Computed values

crystal	space group	system	method	remark	result
tetragonal Heusler FeRh2Sn	-	-	PBEsol+SOC	-	calculated band gap 0.00 eV
cubic La2O3	-	W(La) defect (site 1 of 2), 1 in 16	r2SCAN	-	cell length a 11.28 Å; average distance from the dopant site to its 6 nearest neighbors 2.200 Å; atomic volume change ΔΩ/Ω0 -2.704 %
(010)-oriented Au2La2Ni surface	No. 12	8.0 Å film	vdW-DF3-opt2	-	work function 3.57 eV
Mo4Nb3Ta	No. 47	neutral Mo(Nb) defect (site 1 of 2), 32-atom cell	HSE06	-	density of states within about 0.4 eV of the Fermi energy 0.564 states/eV per atom
(110)-oriented CoTeY3 surface	No. 11	13.8 Å film	LDA	-	work function 3.49 eV
Al6P5Sb	C2	-	r2SCAN	-	cell length a 12.49 Å; length of lattice vector b 5.586 Å; c-axis lattice parameter 7.913 Å
(100)-oriented La2Sb surface	No. 139	9.1 Å film	r2SCAN	-	nearest-neighbor distance averaged over all atoms 3.257 Å; slab thickness between the outermost nuclei 7.457 Å; min. internuclear distance 3.165 Å
Ge8S3SeTe4	-	2D sheet	HSE06	doubtful	electron affinity 3.37 eV
(110)-oriented In8Sn3 surface	No. 12	4.3 Å film	HSE06	-	calculated band gap 0.00 eV
La3CoGa3Sn2	P-62m	(10-10) surface, 19.2 Å film	GAM	-	work function 2.94 eV
CdI2-type S2Si	No. 164	Li(Si) defect, 1 in 9	vdW-DF2	-	calculated maximum gap around the Fermi energy 1.248 eV; calculated gap between the highest occupied and lowest unoccupied levels 0.000 eV
Ag2IrZn5	No. 12	neutral N(i) defect, 32-atom cell	HSEsol	-	density of states within about 0.4 eV of the Fermi energy 0.225 states/eV per atom